Zn2Ba2OSe2F2 [I4/mmm] | HSE06 hybrid DFT | bulk elastic modulus: 66 GPa
Hg3STeSe [P21] | Stillinger-Weber (force field) | bulk elastic modulus: 53 GPa